Simulation summary

With r²SCAN+SOC, we obtain for trigonal ZnVAsO₆ (P3̄1c) an energy separation of the spin-split valence bands of 0.00 meV, a spin-splitting parameter α of the valence band of 0.00 eV Å, a conduction-band spin splitting of 0.00 meV and a coefficient α of the linear-in-k spin splitting in the conduction band of 0.00 eV Å.
With r2SCAN meta-GGA, we obtain for orthorhombic ZrPtGa₂ intermetallic (Cmcm) a Zr 4d electron count per atom (filled states) of 3.0, a normalized first moment of the occupied Zr 4d projected density of states about EF of -2.79 eV, a Pt 5d electron count per atom (filled states) of 8.9, a normalized first moment of the occupied Pt 5d projected density of states about EF of -4.50 eV, a Ga 4s electron count per atom (filled states) of 1.0 and a normalized first moment of the occupied Ga 4s projected density of states about EF of -7.84 eV.
With r2SCAN meta-GGA, we obtain for monoclinic lithium plutonium oxide (LiPuO₂) (P2₁/c) a formation energy of -2.85 eV atom⁻¹.
Calculations on monoclinic thallium plutonium hafnium selenide (Tl₃Pu₂HfSe₆) (C2/m) with HSE06 hybrid DFT yield a calculated direct band gap of 0.46 eV.